[LC-ωPBE-D3(BJ)/SMD//B3LYP-D4] HF₂⁻ attack on Ge(SiH₃)F₂–H (molecular model of SiGe) in water with rupture of the Ge–H bond, with 3 extra explicit water molecules and 1 M etchant, via an associative route (remark: this method missed its lab check; no saddle was found, so a constrained structure stands in for it): Gibbs free energy of the first transition state (Ge-F bond formation) relative to the separated reactants at 25 °C = 16.6 kJ/mol
[rev-vdW-DF2] adsorbed cyclo-CH(SiCl)CHCHCHCH on hexagonal MoSi₂(10-11) with Si termination (remark: this method missed its lab check): E_f (vs. HCl(g), SiH₄(g), CH₄(g), H₂(g)) = 3.29 eV